Computed values

formula, case, method, remark, "change in outward dipole moment per cell after the reaction step and removal of any gaseous product, relative to the surface before the step [e Å]"
Si(100)-(2×1):Cl with one Cl per dimer atom, "etch step (*Ge)(*Si)SiCl2 + Cl2(g) → (*Ge)SiCl3 + *SiCl (Cl2 breaking the Si-Si back bond; once the site has reacted with 1 Cl2; Ge in place of one of the site's Si neighbours), 1.18 nm² cell", r2SCAN+rVV10, includes the strain of a crowded layer, -0.02